Computed values

Within HISS, the oxygen vacancy with an added sulfur atom near the interface of orthorhombic Hf$_{0.5}$Zr$_{0.5}$O$_2$(100) deposited on amorphous SiO$_2$ (0.7 Å into the orthorhombic Hf0.5Zr0.5O2 from interface 1) (remark: one site in one model; a metastable level in HSE06; the defect moves or rebonds away from this site; includes a wider rearrangement of the stack; the same calculation in HSE06 missed its lab check) is found to have a transition level above valence band of orthorhombic Hf0.5Zr0.5O2 (+6/+5) of 3.55 eV and a transition level above valence band of orthorhombic Hf0.5Zr0.5O2 (+5/+4) of 2.14 eV.
an O vacancy with 2 La in place of Hf and Zr beside it near the interface of orthorhombic Hf0.5Zr0.5O2(100) on amorphous Al2O3 (0.0 Å into the amorphous Al2O3 from interface 1) was studied in r²SCAN (remark: one site in one model; the same calculation in HSE06 missed its lab check), where its transition level above valence band of orthorhombic Hf0.5Zr0.5O2 (0/-1) equals 4.05 eV and its transition level above valence band of orthorhombic Hf0.5Zr0.5O2 (-1/-2) equals 4.31 eV.